Within DFT (r2SCAN), Ni$_3$Si$_4$ [C2/m, #12] (+2.4% biaxial strain in the (010) plane) is found to have a lattice constant a of 11.03 Å, a lattice constant b of 3.533 Å, a lattice constant c of 4.744 Å, a density of 5.345 g/cm³, a mean distance to the nearest neighbour of 2.328 Å and a shortest distance from Ni to its first shell of neighbours of 2.310 Å. Within DFT (r2SCAN), Cr$_2$Y$_2$C$_3$ [C2/m, #12] (-1% biaxial strain in the (001) plane) is found to have a lattice constant a of 10.28 Å, a lattice constant b of 3.345 Å, a lattice constant c of 5.594 Å, a density of 5.700 g/cm³, a mean distance to the nearest neighbour of 2.062 Å and a shortest distance from C to its first shell of neighbours of 1.867 Å.